| Compound | Space group | Functional | Result |
|---|---|---|---|
| NaLiP2O6 | C2/c | r2SCAN with spin–orbit coupling | r²SCAN bandgap including SOC 6.44 eV |
| Ga6 Ru5 | Immm, no. 71 | DFT (r2SCAN) | plasma energy 4.25 eV; rms electron group velocity at EF 3.96 ×10⁵ m/s; figure of merit ρ0λ 12.5 ×10⁻¹⁶ Ω m²; smallest intraband plasma frequency 3.63 eV; largest principal plasma frequency 5.18 eV; ρλ along the most favorable axis 9.36 ×10⁻¹⁶ Ω m² |
| BaCa5Mg6 | Cmmm | DFT (r2SCAN) | calculated bandgap 0.00 eV |
| Cu1 Ni15 Ti4 | P4/mmm, no. 123 | DFT (r2SCAN) | Vzz(Cu) 0.23 ×10²¹ V/m²; asymmetry parameter of the electric field gradient at Cu 0.00; modulus of the copper nuclear quadrupole coupling e²Qq/h 1.20 MHz; highest-frequency Cu NQR line 0.600 MHz |
| Mg1 Rh1 Sn1 | P4/nmm, no. 129 | DFT (r2SCAN) | CIELAB lightness L* 78; CIELAB a* -4; b* (CIELAB color) 9; CIELAB chroma C* 10 |
| Ag1 Au4 Sr1 | F-43m, no. 216 | DFT (r2SCAN) | heat of formation -0.44 eV atom⁻¹ |
| C10H14N2O4Se | P21, no. 4 | r2SCAN+rVV10 | Vzz(Se) -58.4 ×10²¹ V/m²; asymmetry parameter of the electric field gradient at Se 0.49 |
| InTaCl6 | R-3m | r2SCAN+rVV10 | average net Bader charge per In atom 0.89 e; average net Bader charge per Ta atom 2.61 e; average net Bader charge per Cl atom -0.58 e |